Computed values

According to SOGGA, a substitutional Fe dopant in Mn in Fm-3m (1 of 27 replaced) has a D(E) averaged from about 0.4 eV below to about 0.4 eV above EF of 1.479 states/eV per atom.
At the PBEsol level, Cu substituting for Ag (site 1 of 2) in Pt5Ag3 in C2/m (1 in 9) shows a D(E) averaged from about 0.4 eV below to about 0.4 eV above EF of 0.938 states/eV per atom.
At the r2SCAN+D3(BJ) level, a neutral S-site vacancy (site 1 of 4) in Hf3Zr2S8Te2 in P-3m1 (supercell of 45 atoms) shows a D(E) averaged from about 0.4 eV below to about 0.4 eV above EF of 0.298 states/eV per atom.
At the BEEF-vdW level, Cd incorporated on the In sublattice in Zr2Pd2Ag2InAl in P-4m2 (1 of 4 replaced) shows a D(E) averaged from about 0.4 eV below to about 0.4 eV above EF of 0.475 states/eV per atom.
According to HSE12, NiAs-type AlAs has a D(E) averaged from about 0.4 eV below to about 0.4 eV above EF of 0.133 states/eV per atom.
According to HSE06, a neutral Cs-site vacancy in Cs2KCdF6 in C2/m (supercell of 30 atoms) (remark: doubtful: a missing or small moment may come from starting with too little spin, or none) has a D(E) averaged from about 0.4 eV below to about 0.4 eV above EF of 0.556 states/eV per atom.
According to PBEsol, CoPtIr2Ge2Si6 in Pm has a D(E) averaged from about 0.4 eV below to about 0.4 eV above EF of 0.292 states/eV per atom and a mixing energy relative to CoIrGeSi3 and PtIrGeSi3 in the R3m structure of 7.758 meV/atom.
At the AM05 level, Hf2S in P6_3/mmc shows a D(E) averaged from about 0.4 eV below to about 0.4 eV above EF of 0.472 states/eV per atom.
According to r2SCAN+SOC, a neutral Al-on-W antisite in Ti2WAl in Fm-3m (32-atom cell) has a D(E) averaged from about 0.4 eV below to about 0.4 eV above EF of 0.532 states/eV per atom.
At the PBEsol level, TaRu in C2/c shows a D(E) averaged from about 0.4 eV below to about 0.4 eV above EF of 0.741 states/eV per atom.
At the LDA level, a neutral Sn antisite on the As site in Y10Sn3As3 in P-62m (supercell of 32 atoms) shows a D(E) averaged from about 0.4 eV below to about 0.4 eV above EF of 0.740 states/eV per atom.
According to r2SCAN, Pt substituting for Pd in CaPd2NiGa4 in R-3m (1 in 8) has a D(E) averaged from about 0.4 eV below to about 0.4 eV above EF of 0.370 states/eV per atom.
According to PBEsol, a neutral Co antisite on the Si site in TiCoSi in P4/nmm (supercell of 24 atoms) has a D(E) averaged from about 0.4 eV below to about 0.4 eV above EF of 0.844 states/eV per atom.
According to r2SCAN, Pd incorporated on the Ir sublattice (6-fold site) in Ir3Ni5Si8 in Cm (1 of 6 replaced) has a D(E) averaged from about 0.4 eV below to about 0.4 eV above EF of 0.234 states/eV per atom.
According to r2SCAN+D3(BJ)-ATM, a neutral Zr antisite on the Ti site in ZrTi3C2 in P-3m1 (supercell of 36 atoms) has a D(E) averaged from about 0.4 eV below to about 0.4 eV above EF of 0.763 states/eV per atom.
At the AM05 level, Ag substituting for Pd in La2CoPdC in P4/mmm (1 in 6) shows a D(E) averaged from about 0.4 eV below to about 0.4 eV above EF of 0.581 states/eV per atom.